First-principles data

Zr6CuSn in Pm-3
functional: r²SCAN+D3(BJ)+SOC
density of states within about 0.2 eV of the Fermi energy: 0.579 states/eV per atom

B4PAs2Sb in Pmm2, +0.5% (100) biaxial strain
functional: GGA-PBEsol
remark: without LO-TO splitting
highest optical phonon frequency at Γ: 717 1/cm

NaCuF6 in R-3m, P = 1.5 GPa
functional: PET-OMat-S (machine-learned potential)
remark: without LO-TO splitting
highest optical phonon frequency at Γ: 592 1/cm

V6SiAs in Pm-3
functional: GGA-PBEsol
remark: doubtful
bulk resistivity at room temperature: 123.2 uOhm cm